trigonal Bi2Li3Sc [P-3m1] by SevenNet-0 (machine-learned potential) => bulk modulus 42 GPa
trigonal AlAs2In3N2 [P3m1] by r²SCAN (remark: doubtful: the cell is unstable against strain in DFT) => bulk modulus 83 GPa
orthorhombic InIr2O7Y [Imma] by r²SCAN => bulk modulus 218 GPa
Sr5Pt4 [C2/m] by MACE-MPA-0 (machine-learned potential) => bulk modulus 37 GPa
orthorhombic Pd3Pt2RuSi3 [Amm2] by PET-OMat-S (machine-learned potential) => bulk modulus 186 GPa
Fe5BSi2 [I4/mcm] by PET-OMat-S (machine-learned potential) => bulk modulus 181 GPa
monoclinic HfSe2Te2Zr [P2/m] by r²SCAN+rVV10 => bulk modulus 29 GPa
orthorhombic Fe2NiPd3Pt2 [Pmm2] by EAM (force field) => bulk modulus 190 GPa
rhombohedral Sr4Te3 [R-3m] by MACE-MPA-0+D3(BJ) (machine-learned potential) => bulk modulus 25 GPa
monoclinic InScSr2Te4 [P2/m] by PET-OMat-S (machine-learned potential) => bulk modulus 32 GPa
tetragonal BrLaO2Sr [I4mm] by r²SCAN => bulk modulus 38 GPa
monoclinic Cu7Ru3 [Cm] by SevenNet-l3i5 (machine-learned potential) => bulk modulus 160 GPa